Simulation summary

Task: estimate the DFT-HSE06 result for a neutral Y vacancy in YCuIn5 in P4/mmm (28-atom cell, from the pure elements) (remark: doubtful: it includes the strain energy of another functional's geometry).
Answer: defect formation energy 2.17 eV